DFT results

cadmium metagermanate (CdGeO3) (C2/c, no. 15); r2SCAN meta-GGA; mean Bader charge (Cd) 1.38 e; mean Bader charge (Ge) 2.45 e; mean Bader charge (O) -1.28 e